First-principles data

Al2MgPdPt2Zr3 in Amm2, No. 38, (110) face, 3.5 Å film by DFT-r2SCAN → mean nearest-neighbour distance 2.557 angstrom, distance between the top and bottom atomic planes of the slab 2.973 angstrom, shortest nearest-neighbor distance 2.482 angstrom